DFT results

| formula | symmetry | system | functional | result | experimental value |
|---|---|---|---|---|---|
| SnSrF₆ | R-3 | - | r2SCAN | theoretical density 5.05 g/cm3; E_hull (compound itself excluded from the hull) 14 meV atom⁻¹; cohesive energy 4.61 eV per atom | - |
| Ti3W4C7 | P63/mmc | - | r2SCAN | theoretical density 11.18 g/cm3; E_hull (compound itself excluded from the hull) 17 meV atom⁻¹; cohesive energy 7.62 eV per atom; DOS at the Fermi level 0.06 per eV per atom | - |
| chalcopyrite zinc tin arsenide | - | - | r2SCAN | theoretical density 5.48 g/cm3; E_hull (compound itself excluded from the hull) -93 meV atom⁻¹; cohesive energy 2.88 eV per atom | density 5.53 g/cm³ (298 K, pycnometry) |
| Li₃Cs₄SiSbAs₂Te | P2/m | no spin | r2SCAN+rVV10 | theoretical density 4.15 g/cm3; cohesive energy 2.76 eV per atom | - |
| CoCr₂B₂ | P4/mbm | - | r2SCAN | theoretical density 6.84 g/cm3; E_hull (compound itself excluded from the hull) 25 meV atom⁻¹; cohesive energy 5.13 eV per atom; DOS at the Fermi level 0.47 per eV per atom | - |
| Cd₂Ti₂B₃ | P-3m1 | - | r2SCAN+rVV10 | theoretical density 6.72 g/cm3; E_hull (compound itself excluded from the hull) 11 meV atom⁻¹; cohesive energy 5.22 eV per atom; DOS at the Fermi level 0.18 per eV per atom | - |
| TiCa₄N₄ | Cmcm | - | r2SCAN | theoretical density 3.04 g/cm3; E_hull (compound itself excluded from the hull) 241 meV atom⁻¹; cohesive energy 4.69 eV per atom | - |
| Ru3Ge4As3 | Im-3m | - | r2SCAN+rVV10 | theoretical density 8.42 g/cm3; E_hull (compound itself excluded from the hull) 85 meV atom⁻¹; cohesive energy 4.81 eV per atom | - |
| Cr₃SrO₄ | Pm-3n | - | r2SCAN | theoretical density 5.36 g/cm3; E_hull (compound itself excluded from the hull) 150 meV atom⁻¹; cohesive energy 5.15 eV per atom | - |
| ScAlO3 perovskite | Pnma | - | SCAN | theoretical density 4.32 g/cm3 | density 4.28 g/cm³ (perovskite) |
| VP₂O₇ | P-1 | - | r2SCAN | theoretical density 2.97 g/cm3; E_hull (compound itself excluded from the hull) -9 meV atom⁻¹; cohesive energy 5.56 eV per atom | - |
| Zr2TiN3 | I4/mmm | - | r2SCAN | theoretical density 6.65 g/cm3; E_hull (compound itself excluded from the hull) 64 meV atom⁻¹; cohesive energy 6.96 eV per atom; DOS at the Fermi level 0.38 per eV per atom | - |
| KNa(HNO3)4(NO3)2 | P1 | - | r2SCAN+rVV10 | theoretical density 2.13 g/cm3; E_hull (compound itself excluded from the hull) 14 meV atom⁻¹; cohesive energy 3.73 eV per atom | - |
| KZnBe3AsTe3 | P3m1 | - | r2SCAN | theoretical density 4.57 g/cm3; E_hull (compound itself excluded from the hull) 58 meV atom⁻¹; cohesive energy 3.10 eV per atom | - |
| B₃AsP₂ | P3m1 | - | r2SCAN | theoretical density 3.80 g/cm3; E_hull (compound itself excluded from the hull) 43 meV atom⁻¹; cohesive energy 5.03 eV per atom | - |
| NdRuO3 | Pnma | - | r2SCAN | theoretical density 7.98 g/cm3; E_hull (compound itself excluded from the hull) 48 meV atom⁻¹ | - |
| Au₂CuHf₂ | I4/mmm | - | r2SCAN | theoretical density 15.21 g/cm3; E_hull (compound itself excluded from the hull) 59 meV atom⁻¹; cohesive energy 5.13 eV per atom; DOS at the Fermi level 0.39 per eV per atom | - |
| Re2BC | P-6m2 | - | r2SCAN | theoretical density 16.10 g/cm3; E_hull (compound itself excluded from the hull) 37 meV atom⁻¹; cohesive energy 7.40 eV per atom; DOS at the Fermi level 0.20 per eV per atom | - |
| TaIrSr₂O₆ | P2₁/c | - | r2SCAN | theoretical density 8.48 g/cm3; E_hull (compound itself excluded from the hull) 10 meV atom⁻¹; cohesive energy 6.23 eV per atom | - |
| LaBN₂ | Pnma | - | r2SCAN | theoretical density 5.85 g/cm3; cohesive energy 6.36 eV per atom | - |
| CuHf₃₂C₂₈S₈ | P-3m1 | - | r2SCAN | theoretical density 11.08 g/cm3; E_hull (compound itself excluded from the hull) 42 meV atom⁻¹; cohesive energy 7.64 eV per atom; DOS at the Fermi level 0.12 per eV per atom | - |
| HgP2 | P63/mmc | - | vdW-DF-cx | theoretical density 6.66 g/cm3; E_hull (compound itself excluded from the hull) 32 meV atom⁻¹ | - |
| CaAlBO4 | I-4 | - | r2SCAN | theoretical density 2.89 g/cm3; E_hull (compound itself excluded from the hull) 62 meV atom⁻¹; cohesive energy 6.39 eV per atom | - |
| Co₂Zr₄N | Fd-3m | - | r2SCAN | theoretical density 7.33 g/cm3; E_hull (compound itself excluded from the hull) 55 meV atom⁻¹; cohesive energy 6.01 eV per atom; DOS at the Fermi level 0.52 per eV per atom | - |
| InBiK₂S₄ | P2/c | - | r2SCAN+rVV10 | theoretical density 4.35 g/cm3; E_hull (compound itself excluded from the hull) 16 meV atom⁻¹; cohesive energy 3.46 eV per atom | - |
| Hg₂CuY₂Na₂ | I4/mmm | - | r2SCAN+rVV10 | theoretical density 6.58 g/cm3; cohesive energy 2.64 eV per atom; DOS at the Fermi level 0.465 per eV per atom | - |
| Na4LiInO4 | Pmmn | - | r2SCAN | theoretical density 3.27 g/cm3; E_hull (compound itself excluded from the hull) 57 meV atom⁻¹; cohesive energy 3.57 eV per atom | - |
| Nb4MoGe5Sb5 | P4/nmm | - | r2SCAN | theoretical density 8.41 g/cm3; E_hull (compound itself excluded from the hull) 24 meV atom⁻¹; cohesive energy 4.52 eV per atom; DOS at the Fermi level 0.21 per eV per atom | - |
| MgV3O6 | P1 | - | r2SCAN+U+rVV10 | theoretical density 4.22 g/cm3; E_hull (compound itself excluded from the hull) 83 meV atom⁻¹ | - |
| AlW₂C | P6₃/mmc | - | r2SCAN | theoretical density 12.74 g/cm3; E_hull (compound itself excluded from the hull) 261 meV atom⁻¹; cohesive energy 6.68 eV per atom; DOS at the Fermi level 0.63 per eV per atom | - |
| Pt₂FeCr | I4/mmm | - | r2SCAN | theoretical density 14.57 g/cm3; E_hull (compound itself excluded from the hull) 38 meV atom⁻¹; cohesive energy 5.25 eV per atom; DOS at the Fermi level 0.84 per eV per atom | - |
| LiCa2Ni2 | R-3m | - | r2SCAN | theoretical density 2.70 g/cm3; cohesive energy 3.06 eV per atom; DOS at the Fermi level 0.608 per eV per atom | - |